r2SCAN+rVV10 predicts that a free-standing (101) slab of polar orthorhombic (Pca21) HfO$_{2}$ with 8 cation layers (polar c direction, ε$_{∥}$ = -3% (biaxial), both faces bare, their signs taken from the polarization as cut) (remark: not checked against measurements; the film left that phase as it relaxed, and what it became depends on the search) has an average bond length in cation layer 7 from the positive polar surface of 2.099 Å and an average bond length in cation layer 8 from the positive polar surface of 2.051 Å. rev-vdW-DF2 gives amidinate ligand loss Al(Me-amd)(C$_{2}$H$_{5}$)$_{2}$* → Al(C$_{2}$H$_{5}$)$_{2}$* + Me-amd* on mixed Al/Ni-terminated NiAl(110) (Me-amd: N,N'-dimethylacetamidinate) (remark: this method missed its lab check) a reaction barrier measured from the adsorbed reactant of 0.36 eV and an E$_{TS}$ relative to the gas-phase reactant of -1.11 eV. HSE06 + transition-state theory with r2SCAN prefactors predicts that O-site vacancy in 2:1 Ga:Zn amorphous oxide (cation atomic ratio) (168-atom supercell, sample 3) (remark: a learned potential made the glass; not checked against measurements) has a diffusion activation energy of the defect (charge state +2, 100–400 °C) of 1.84 eV and a log₁₀(D₀ / cm² s⁻¹) for charge state +2, 100–400 °C of -0.2. PBEsol ΔSCF on r2SCAN+rVV10 geometries gives a surface O atom (bonded to Si, and to Si of the adsorbate; 0.1 Å above the adsorbate-free surface's top heavy atom) beside the adsorbed product of the step O-SiH(NMe2)2* + H → O-Si(NMe2)2* + H2 (earlier: SiH(NMe2)3 binds at O-H and loses NMe2 as HNMe2) on α-cristobalite SiO$_{2}$ (101) with silanol number α$_{OH}$ = 4.9 nm⁻² (single silanols) (surface concentration Γ = 0.61 nm⁻²) (remark: its lab check passed, but had no case like this; the product may have lower forms) an O 1s BE (vs. E$_{vac}$ of the adsorbate-free surface, one-point calibration to experiment) of 537.65 eV and a ΔE$_{B}$(O 1s) relative to the substrate line of -0.29 eV. r2SCAN+rVV10 gives isolated rhodium atom on a free-standing hexagonal BN monolayer with a divacancy (at the top of the penetration barrier) a sheet distortion energy (E$_{dist}$) of 1.28 eV. HSE06 gives Al at the Ti position (Al$_{\mathrm{Ti}}$) in anatase titanium(IV) oxide (charge +1, spin 1, about Cs symmetry, nucleus: Ti with 6 O at 1.85 to 2.28 Å, 2.06 Å from the atom with the most spin) (remark: a lower, rearranged state exists) a principal value of A(⁴⁷Ti) with the smallest magnitude of 2.77 MHz, a principal titanium-47 hyperfine parameter of intermediate magnitude of 3.02 MHz, a ⁴⁷Ti hyperfine matrix eigenvalue with the largest absolute value of 3.05 MHz and an a$_{iso}$^core(⁴⁷Ti) of -0.97 MHz. r2SCAN+rVV10 gives the reaction HfCl4 → HfCl3* + Cl* at a full inhibitor layer of pyridine (bound by pyridine → pyridine*; 2.5 per nm²) on bare Ru(0001) (1.57 nm² cell) (remark: the inhibitors move aside, over an unknown barrier) a Hf–Cl distance of the forming or breaking bond in the activated complex of 2.91 Å, a Hf–Ru distance of the forming or breaking bond in the activated complex of 3.25 Å and a Cl–Ru distance of the forming or breaking bond in the activated complex of 2.81 Å. RPBE//rev-vdW-DF2 predicts that an adlayer of acac on Sc/Si-terminated ScSi(010) (axes c < a < b) (1.16 nm² cell, acac: acetylacetonate) (remark: not checked against measurements) has a Ē_f per adsorbate (θ = 0.9 nm⁻², zero of energy: CH$_{4}$(g), H$_{2}$O(g), H$_{2}$(g)) of 4.29 eV, a Ē_f per adsorbate (θ = 2.6 nm⁻², zero of energy: CH$_{4}$(g), H$_{2}$O(g), H$_{2}$(g)) of 4.07 eV and a Ē_f per adsorbate (θ = 3.4 nm⁻², zero of energy: CH$_{4}$(g), H$_{2}$O(g), H$_{2}$(g)) of 4.23 eV.